Task: estimate the OFR2 result for YPd2Al (P63/mmc) (at 9 GPa).
Answer: volume 17.2 Å³/atom

Q: What does HSE06 give for HgSnBi2 (I-42d)?
A: The density of states within about 0.4 eV of the Fermi level is 0.135 states/eV per atom.

Task: estimate the MACE-MPA-0 (machine-learned potential) result for TiC (P-6m2) (on the lattice of TiN) (remark: without LO-TO splitting).
Answer: highest zone-center phonon 506 cm-1

Task: estimate the HSE06 result for Sn2Ge3S2Se3 (R3m).
Answer: computed smallest direct gap 0.509 eV

Q: What does r2SCAN give for CoVZrSi2 (I-4m2)?
A: The density is 5.797 g/cm³, the mean distance to the nearest neighbour is 2.460 Å and the mean distance from V to its 8 nearest neighbours is 2.519 Å.

Task: estimate the r2SCAN+rVV10 result for GaFe7 (I4/mmm) (+1.5% biaxial strain in the (110) plane).
Answer: volume 11.9 Å³/atom

Q: What does HSE06 give for BiInO4 (C2/c)?
A: The formation energy is -1.02 eV/atom.

Q: What does PBEsol give for CuPdTiY (F-43m)?
A: The volume is 17.6 Å³/atom.

Task: estimate the HSE06 result for La3P2Se (C2/m).
Answer: density of states within about 0.4 eV of the Fermi level 0.271 states/eV per atom and highest zone-centre vibration of the computed cell 269.8 cm⁻¹

Task: estimate the vdW-DF-cx result for AgYSe2 (C2).
Answer: hole mass (harmonic mean over directions) 0.518 m_e

Task: estimate the HSE06 result for Be2SSe (P-4m2) (-0.8% uniaxial strain along [110]).
Answer: computed smallest direct gap 3.637 eV

Task: estimate the r2SCAN result for In2CuLaSi (Imm2).
Answer: volume 22.0 Å³/atom

Q: What does AM05 give for PtAgCu6 (P4/mmm)?
A: The formation energy is -0.04 eV/atom.

Q: What does PBEsol give for Sn3GeO8 (P-4m2) (+2% biaxial strain in the (110) plane)?
A: The lowest optical phonon at the zone centre (negative if imaginary) is 54.90 cm⁻¹.

Task: estimate the N12-SX result for YBrCl2 (P1).
Answer: computed band gap 5.63 eV

Task: estimate the r2SCAN result for In4BAs5 (I-4) (remark: without LO-TO splitting).
Answer: highest zone-center phonon 532 cm-1

Q: What does HSE06 give for AlCuNi (Imma)?
A: The computed band gap is 0.00 eV.

Q: What does PBEsol give for MgCdZn3Te5 (R3m)?
A: The elastic Debye temperature is 196.1 K.

Q: What does MACE-MPA-0+D3(BJ) (machine-learned potential) give for LiAgGa2Se4 (I-4)?
A: The volume is 23.7 Å³/atom.

Task: estimate the r2SCAN+rVV10 result for Ag4TeSe (P4mm) (remark: doubtful: it includes the strain energy of another functional's geometry).
Answer: formation energy -0.04 eV/atom

Task: estimate the PBEsol result for Hg4CdSeTe4 (R3m).
Answer: lowest optical phonon at the zone centre (negative if imaginary) 16.78 cm⁻¹

Task: estimate the PET-MAD-S 1.6 (machine-learned potential) result for Al4InIr5 (P4/mmm).
Answer: elastic constant C44 113.0 GPa, Poisson's ratio (Hill average) 0.277, longitudinal speed of sound in a polycrystal 4.905 km/s, transverse speed of sound in a polycrystal 2.724 km/s and elastic Debye temperature 373.4 K

Task: estimate the DD-r2SCANH result for HfSnO4 (C2/c) (+1.5% biaxial strain in the (100) plane, other dimensions held).
Answer: computed smallest direct gap 5.650 eV

Q: What does r2SCAN give for GaLaSe2 (P2_1) (+2% biaxial strain in the (001) plane) (remark: without LO-TO splitting)?
A: The highest zone-center phonon is 217 cm-1.

Task: estimate the r2SCAN result for MgScIrPt (F-43m).
Answer: mean Fermi velocity 4.704 10⁵ m/s, Drude plasma energy (mean over directions) 3.600 eV and resistivity times mean free path, ρλ (mean over directions) 25.39 10⁻¹⁶ Ω m²

Task: estimate the LC-ωPBE result for Cd3MgS4 (C2/m).
Answer: volume 19.0 Å³/atom

Task: estimate the r2SCAN result for half-Heusler TiPtGe (F-43m) (+1.5% uniaxial strain along [110], other dimensions held).
Answer: lowest optical phonon at the zone centre (negative if imaginary) 188.2 cm⁻¹, mean electronic relative permittivity 17.71 and long-wavelength refractive index (mean over directions) 4.209

Task: estimate the r2SCAN result for LaHSe2 (P2_1/m) (remark: without LO-TO splitting).
Answer: highest zone-center phonon 2393 cm-1

Q: What does r2SCAN give for Al2LaC2 (P-3m1)?
A: The density of states within about 0.2 eV of the Fermi level is 0.239 states/eV per atom, the Drude plasma energy (mean over directions) is 4.499 eV, the Drude plasma energy (in the basal plane) is 5.435 eV, the Drude plasma energy (along c) is 1.279 eV, the resistivity times mean free path, ρλ (mean over directions) is 17.20 10⁻¹⁶ Ω m² and the resistivity times mean free path, ρλ (in the basal plane) is 11.90 10⁻¹⁶ Ω m².

Task: estimate the GW (G0W0@HSE06) result for SnBi2SrO6 (R3) (at 4 GPa).
Answer: computed band gap 4.40 eV

Task: estimate the r2SCAN result for GaNiFeMn (Imm2).
Answer: density of states within about 0.4 eV of the Fermi level 0.649 states/eV per atom, spin polarisation near the Fermi level 51.52 %, highest zone-centre vibration of the computed cell 288.0 cm⁻¹ and largest spin moment on one atom 3.185 μB

Task: estimate the HSE06 result for CuCsCl2 (R-3m).
Answer: density 2.355 g/cm³, mean distance to the nearest neighbour 2.458 Å, lattice constant a 5.441 Å, lattice constant c 22.06 Å and mean distance from the Cu site to its 2 nearest neighbours 2.107 Å